DFT results

Task: estimate the ωB97M-V/SMD//B3LYP-D4 with 12 explicit outer waters result for [Ta(C3H4O3)(OH)4]- (solvent: water) (octahedral, singlet, ligand bound by 1 alcohol O and 1 carboxyl O; ligand, in any protonation state: L-lactate).
Answer: Σq_IAO(outer H2O) -0.32 e

Task: estimate the DFT (r2SCAN) result for an O atom (bonded to 1 In and 2 Zn; 3.25 Å from the defect) at interstitial H (charge -1; as a hydroxyl; nearest metals Zn at 2.5 Å, Zn at 2.5 Å, In at 2.6 Å, In at 2.9 Å and In at 3.1 Å) in amorphous In-Zn oxide (In:Zn = 1:1) (remark: such values missed their lab check; a learned potential made the glass; it may ionize in a larger cell; metals trap two of the electrons, and in HSE06 such forms are almost never as stable as charge +1; includes a lasting rearrangement of the glass).
Answer: ¹⁷O quadrupole coupling constant (C_Q) 5.20 MHz and η (EFG) 0.52

Q: What does HSE06-D3(BJ)//r²SCAN+rVV10 give for the reaction P(SiH3)3(g) → P(SiH3)2* + SiH3* (dissociative adsorption) at the two atoms of one dimer (bare Ge and bare Ge) on otherwise H-covered Ge(001)-2×1 (2.56 nm² cell) (remark: r2SCAN+rVV10 missed its lab check on barriers)?
A: The Ea from the adsorbed state is 0.61 eV, the transition-state energy relative to the separated reactants is -1.10 eV and the reverse activation energy is 1.32 eV.

Q: What does transition-state theory with Eckart tunneling on r²SCAN-D4//ωB97X-D3(BJ) give for the protonolysis reaction SiF3I(g) + HI(g) → SiF2I2(g) + HF(g) (remark: the same calculation in ωB97M-V missed its lab check on rates)?
A: The log₁₀ of the second-order rate constant (cm³ molecule⁻¹ s⁻¹) in the infinite-pressure limit at 100 °C is -36.5, the log₁₀ of the second-order rate constant (cm³ molecule⁻¹ s⁻¹) in the infinite-pressure limit at 200 °C is -31.6, the log₁₀ of the second-order rate constant (cm³ molecule⁻¹ s⁻¹) in the infinite-pressure limit at 300 °C is -28.3 and the log₁₀ of the second-order rate constant (cm³ molecule⁻¹ s⁻¹) in the infinite-pressure limit at 400 °C is -26.0.

Task: estimate the DFT (r2SCAN) result for a Ga atom (bonded to 4 O; 3.35 Å from the defect) (the lower in shift of 2 such) at interstitial H (charge -1; as H on metal; nearest metals Ga at 1.8 Å, In at 1.9 Å, Ga at 3.1 Å, Ga at 3.3 Å and Ga at 3.3 Å) in amorphous 1:3:2 indium-gallium-zinc oxide (remark: not checked against measurements; a learned potential made the glass; usually not the lowest form at this charge; includes a lasting rearrangement of the glass; without the cell's charged background, about 0.2 eV higher per unit of positive charge; with the core hole its sign may differ).
Answer: initial-state Ga 1s core-level binding energy shift relative to the Ga average in the defect-free film 0.00 eV and initial-state Ga 1s core-level shift (CLS) from the same atom's binding energy in the pristine structure 0.02 eV

Task: estimate the r²SCAN ΔSCF on r²SCAN+rVV10 geometries result for a C atom (in a molecule with no bond to the surface; bonded to H and 2 C; one of 5 alike) of intact adsorbed PhSH on amorphous SiO2 bearing 4.1 OH groups per square nanometer (coverage 0.69 per nm²) (remark: not checked against measurements; one small patch, and a learned potential made the glass; the surface is metastable, as it has a lower form).
Answer: core-level C 1s binding-energy shift (relative to C bonded to H and 2 C in gaseous PhSH, a mean over 5 such atoms) -0.64 eV, initial-state part of the C 1s shift (relative to C bonded to H and 2 C in gaseous PhSH, a mean over 5 such atoms) 0.12 eV and final-state (screening) part of the C 1s shift (relative to C bonded to H and 2 C in gaseous PhSH, a mean over 5 such atoms) -0.76 eV

Task: estimate the ωB97M-V//ωB97X-D3(BJ) result for the ligand redistribution Mo(CH2CHCH2)4(g) + Si2H6(g) → MoH(CH2CHCH2)3(g) + CH2CHCH2SiH2SiH3(g) (remark: not checked against measurements; part of the path wasn't followed, so the barrier may be higher).
Answer: H(TS) − H(separated reactants) at 298 K on the singlet (S = 0) surface 125.8 kJ mol⁻¹

Q: What does DFT (r2SCAN) give for P_Si–V_C in 4H-silicon carbide (on the quasi-cubic site of C and the quasi-cubic site of Si, net spin 1 μB at charge +2 and 0 μB at charge +1, in a metastable form at charge +1) (remark: such values missed their lab check)?
A: The Franck–Condon relaxation energy in charge state +2 after a vertical transition from charge state +1 is 0.43 eV, the S (q = +2, from the q = +1 geometry) is 8.3, the effective phonon energy at charge +2, +2/+1 configuration coordinate is 45 meV, the Franck–Condon relaxation energy in charge state +1 after a vertical transition from charge state +2 is 0.42 eV, the S (q = +1, from the q = +2 geometry) is 8.0 and the effective phonon energy at charge +1, +2/+1 configuration coordinate is 46 meV.

Q: What does DFT (r2SCAN) give for an added nickel atom in amorphous silicon oxycarbide with 9% C and no H (charge -1, mean over cells' lowest sites) (remark: this method missed its lab check; the glass is a bond-switching model)?
A: The nearest-neighbor distance of Ni is 1.90 Å.

Q: What does r²SCAN+rVV10 give for an N atom (bonded to H and 2 C, and to Ga of the surface) of intact adsorbed HNMe2 on pristine GaAs(110) (coverage 0.74 per nm²)?
A: The bond distance R(N–H) is 1.02 Å, the bond distance R(N–C) is 1.48 Å, the nitrogen–gallium bond distance to the surface is 2.13 Å and the height above the topmost non-hydrogen atom of the adsorbate-free surface is 1.3 Å.

Task: estimate the hybrid DFT (HSE06) result for a Si vacancy near the SiO2 interface on both polar faces of 4H-SiC (model 3) (0.6 Å into the 4H-SiC from interface 1, the Si face, (0001), of 4H-SiC against SiO2, at a site bonded to 3 C + 1 O) (remark: one site in one model; shallow levels aren't counted; the defect moves or rebonds away from this site; includes a wider rearrangement of the stack; its rebonding leaves an atom further out short of a bond; a broken-symmetry spin state).
Answer: q(EF = E_VBM), 4H-SiC 2 e and stable charge state at the CBM of 4H-SiC -3 e

Q: What does B3LYP-D4/C-PCM give for the aqueous cleavage of the Hf-O bond of Hf(OH)3-OHf(OH)3 (a cluster model of HfO2) by H2PO4⁻ (3 further explicit waters, etchant at 1 mol/L, a path on which the metal first binds the new group) (remark: this method missed its lab check; the metal has fewer neighbors than in many solids, so may react far more easily than its film; the metal may hold too few waters; ωB97M-V's barriers on metals are below measured ones; forms with a further bridge, which can be much lower, were left out)?
A: The Gibbs energy change at 25 °C on going from the structure at the foot of the ωB97M-V barrier to the one at its top is 34.7 kJ mol⁻¹.

Q: What does rev-vdW-DF2 give for SiHOCH(CH3)2 on Si/Ti-terminated Ti5Si3(0001) (remark: the program warned about an electronic state)?
A: The r(Si–H) within the adsorbate is 1.60 Å.

Task: estimate the DFT (LDA) result for perovskite-type SrTiO3 in which neodymium replaces 1 of the strontium atoms and aluminum replaces 1 of the titanium atoms in 8 formula units (one quasi-random cell, stress-free, space group P1, pseudocubic axes a ≤ b ≤ c) (remark: not checked against measurements).
Answer: a-axis lattice constant 3.824 Å, lattice parameter b 3.842 Å, lattice parameter c 3.843 Å, Vf.u. 56.46 Å³, ⟨B–X–B⟩ angle (B = octahedral cation, X = bridging anion) 168.3 ° and greatest deviation of any interaxial angle from 90° 0.3 °

Q: What does r²SCAN on HSE06 geometries give for Nb on Zr's site next to Si on Zr's site in monoclinic ZrO2 in P21/c (charge -1, spin 1, about C1 symmetry)?
A: The integrated spin density summed over all Nb sites is 1.43 electrons, the integrated spin density summed over all O sites is 0.40 electrons, the integrated spin density summed over all Si sites is 0.01 electrons and the integrated spin density summed over all Zr sites is 0.16 electrons.

Q: What does RPBE on rescaled rev-vdW-DF2 geometries give for Ag in place of one Ni atom 1.4 Å below the Al-terminated NiAl(100) surface (remark: the same calculation in rev-vdW-DF2 missed its lab check on pure metals; the clean slab may be magnetic; metastable, as a structure with a displaced host atom lies lower)?
A: The Ag-for-Ni substitutional energy E_subst (reference states: pure solid Ag, pure ferromagnetic solid Ni) is 1.55 eV.